Calculated properties

At the PBEsol+DMFT at 1200 K with a fixed double counting, paramagnetic level, Co4 Mn1 Y1 (space group No. 216) (double counting: fixed, kelvin: 1200) shows a band gap of the paramagnetic state from DMFT of 0.0 eV, a maximum persistent local magnetic moment along one axis in the paramagnetic state (DMFT) of 3.7 μB and a largest equal-time local moment along one axis in DMFT of 3.84 μB.
According to PBEsol+DMFT at 600 K with a fixed double counting, paramagnetic, NiAs-type titanium arsenide (space group No. 194) has a band gap of the paramagnetic state from DMFT of 0.0 eV, a DMFT mass enhancement 1/Z of 1.3, a coefficient of the T-linear electronic heat capacity per formula unit in DMFT of 5.1 mJ/(mol K²), a largest equal-time local moment along one axis in DMFT of 1.61 μB and a maximum persistent local magnetic moment along one axis in the paramagnetic state (DMFT) of 0.2 μB.
According to PBEsol+DMFT at 600 K, paramagnetic, La1 O6 Sr1 V2 (space group No. 225) (double counting: following, kelvin: 600) has a band gap of the paramagnetic state from DMFT of 0.0 eV, a DMFT mass enhancement 1/Z of 2.3, a coefficient of the T-linear electronic heat capacity per formula unit in DMFT of 25.1 mJ/(mol K²), a maximum persistent local magnetic moment along one axis in the paramagnetic state (DMFT) of 0.9 μB and a largest equal-time local moment along one axis in DMFT of 1.74 μB.
According to PBEsol+DMFT at 600 K, paramagnetic, MnO(OH) (space group Pnma) (double counting: following, kelvin: 600) has a band gap of the paramagnetic state from DMFT of 1.9 eV, a maximum persistent local magnetic moment along one axis in the paramagnetic state (DMFT) of 3.9 μB and a largest equal-time local moment along one axis in DMFT of 3.97 μB.